{"formula": "GeBiSbTe4", "case": "sheet, +1% uniaxial strain in its plane, at right angles to a shortest lattice vector", "xc": "DFT-PBE", "in-plane transverse strain [%]": -0.185}
{"formula": "SnGeSb4Te8", "case": "sheet, +0.8% uniaxial strain in its plane, at right angles to a shortest lattice vector", "xc": "DFT-PBE", "in-plane transverse strain [%]": -0.206}